When NbAl3 (I4/mmm) is measured, a = 3.832, c = 8.597 Å (D0_22, polycrystal, about 0.9 at.% Ni dissolved, X-ray diffraction). At the DFT-r2SCAN level, D022 NbAl3 [I4/mmm] shows a lattice constant a of 3.834 Å and a lattice constant c of 8.578 Å.